DFT results

* KRhS<sub>2</sub> (R-3m): MACE-MPA-0 (machine-learned potential) heat of formation -0.5 eV atom⁻¹
* RbTlI<sub>2</sub>O<sub>6</sub> (Pm): SevenNet-l3i5 (machine-learned potential) (remark: without LO-TO splitting) ω<sub>max</sub>(Γ) 751 cm-1